Calculated properties

## P migration along Si³⁺–O–Si⁴⁺ in model C of the Si(110)/SiO2 interface (across site 1, Si–O–Si bond angle 123°)
PET-MAD (a learned potential) results
E_form vs. the atom in crystalline Si: 3.38 eV
energy difference for the hop (final minus initial): 0.121 eV

## interfacial Si diffusion step in Si(111)/SiO2 (model A, path Si¹⁺-Si¹⁺-O, entry #16, Si-Si = 2.30 Å, Si-O-Si = 135°)
PET-MAD (a learned potential) results
E_form vs. the atom in crystalline Si: 3.53 eV
migration barrier height ΔEm: 0.165 eV